Calculated properties

NiAuZn2 (P4/mmm) / DFT (r2SCAN) / width of the photon-energy range with hyperbolic dispersion: 0.00 eV / mean imaginary part of the interband dielectric function from 800 to 2500 nm: 14
BaCa2Ag2In2 (R-3m) / DFT (r2SCAN) / Re(ε) at 633 nm: -6.6 / imaginary part of the dielectric function at 633 nm: 13
ZrCo4Zn (F-43m) / DFT (r2SCAN) / average volume per atom: 13 Å³ per atom
Cu4AgAu5 (P4/mmm) / DFT (r2SCAN) / Re(ε) at 633 nm: -10 / imaginary part of the dielectric function at 633 nm: 6.3
Ba2BiGa11O20 (Cm) / DFT (r2SCAN) / m_h at 23° to the (001) plane normal: 11 m_e / hole effective mass along b: 13 m_e / effective hole mass 8° away from the [10−1] direction: 18 m_e
Cs2Ba(SeO3)2 (R-3m) / DFT (r2SCAN) / electron effective mass: 1.70 m_e
Hf3ZrN (Pm-3m) / DFT (r2SCAN) / average volume per atom: 18 Å³ per atom
Y4RhAu3 (P4/mmm) / DFT (r2SCAN) (remark: metallic, and in good metals electrons carry most of the heat) / Pugh ratio (K/G): 2.98 / speed of longitudinal sound waves: 3.84 km/s / transverse wave speed c_T: 1.85 km/s / Debye velocity: 2.08 km/s / Debye temperature: 220 K / minimum phonon thermal conductivity: 0.53 W/mK
KNaMnI4 (P21/m) / r²SCAN+U+rVV10 / max. atomic-sphere spin moment m_s: 4.49 Bohr magnetons
AgAuSn2Te4 (P2/m) / r²SCAN+rVV10 / 4d orbital population per Ag atom (occupied states): 9.9 / occupied Ag 4d band centre relative to E_F: -4.41 eV / 5d orbital population per Au atom (occupied states): 9.7 / occupied Au 5d band centre relative to E_F: -4.11 eV / 5s orbital population per Sn atom (occupied states): 1.7 / occupied Sn 5s band centre relative to E_F: -6.69 eV
α-Hg2MoO4 / r²SCAN+rVV10 / shear modulus μ: 19.0 GPa / modulus of elasticity: 52.1 GPa / lateral contraction ratio ν: 0.37 / volumetric mass density: 8.35 g cm⁻³ / bulk modulus (K): 52.7 GPa / A_U: 5.0
CaCuSi (P63/mmc) / DFT (r2SCAN) / C_abs/V of a small sphere in water (400–700 nm): 36 μm²/μm³ / C_abs/V of a small sphere in water (700–1350 nm): 5.2 μm²/μm³
La3TiBi5 (P63/mcm) / r²SCAN+rVV10 / size of the Ti NMR quadrupolar coupling C_Q: 20.7 MHz / highest pure quadrupole resonance frequency of titanium: 4.44 MHz
Gd2Zr2O7 (C2/m) / hybrid DFT (HSE06) / theoretical band gap: 5.8 eV
CaPtP (P213) / DFT (r2SCAN) / theoretical band gap: 0.0 eV
Ag6ClF5 (C2/m) / DFT (r2SCAN) / Bader partial charge averaged over Ag sites: 0.72 e / Bader partial charge averaged over Cl sites: -0.56 e / Bader partial charge averaged over F sites: -0.75 e